{"compound": "V_O + 2H defect close to the orthorhombic Hf0.5Zr0.5O2(100)/amorphous SiO2 interface", "system": "5.9 Å into the orthorhombic Hf0.5Zr0.5O2 from interface 1", "method": "TASK", "remark": "one site in one model; a broken-symmetry spin state; the same calculation in HSE06 missed its lab check", "trap level E_t(-1/-2) referenced to E_V of orthorhombic Hf0.5Zr0.5O2 [eV]": 5.01, "trap level E_t(-2/-3) referenced to E_V of orthorhombic Hf0.5Zr0.5O2 [eV]": 4.95}
{"compound": "gas-phase reaction SiH2(NEt2)2 + HF → SiH2F(NEt2) + HNEt2", "method": "CCSD(T)//PBE0-D3(BJ)", "remark": "not checked against measurements; the reactants first form a complex; the barrier from the reactants' complex may be much higher", "enthalpy of activation at 298 K (one step, relative to separated reactants) [kJ mol⁻¹]": 5.0}
{"compound": "α-cristobalite SiO2(101) surface with 4.9 single silanol groups per nm²", "system": "band of the Si-O stretch of OH bonded to Si (mixed with the motion of the slab's own bonds; bend of OH bonded to Si; the higher in wavenumber of 2 such; 6 modes per cell) at the reacting site after the step Hf-O-H* + HfCl4 → Hf-O-HfCl3* + HCl (earlier: HfCl4 binds at O-H and loses Cl as HCl, then H2O replaces the grafted group's Cl with OH, releasing HCl (three times)), 1.6 nm² cell", "method": "r2SCAN+rVV10", "remark": "such values missed their lab check in r2SCAN+rVV10; the product may have lower forms", "harmonic vibrational frequency of the band's lowest mode [cm-1]": 951, "highest harmonic frequency in the band [cm-1]": 997}
{"compound": "a-In–Ga–Zn–O with cation ratio In:Ga:Zn = 3:2:1", "system": "In atom (bonded to 5 O; to 6 O without the defect; 2.36 Å from the defect) at an O vacancy (charge 0; the missing O was bonded to 3 In and 1 Ga; nearest metals In at 1.9 Å, In at 2.1 Å, In at 2.4 Å, Ga at 2.4 Å and Ga at 3.7 Å)", "method": "LAK on r2SCAN geometries", "remark": "such values missed their lab check, which had only other elements; a learned potential made the glass; it may ionize in a larger cell", "¹¹⁵In quadrupole coupling C_Q (eQV_zz/h) [MHz]": 225}